DFT results

1. WMo2S4Se2 (P3m1, no. 156), point defect Mo_Se^{0} (next to 3 Mo), supercell size: 36 atoms: vdW-DF calculated gap between filled and empty levels 0.000 eV
2. Co2CuAl, film with its surfaces parallel to the (001) planes, slab thickness of about 8 Å, surface indexed in the ordered cell: PBEsol density of states within about 0.2 eV of the Fermi level 1.037 states/eV per atom, spin polarisation near the Fermi level -48.81 %, largest spin moment on one atom 1.381 μB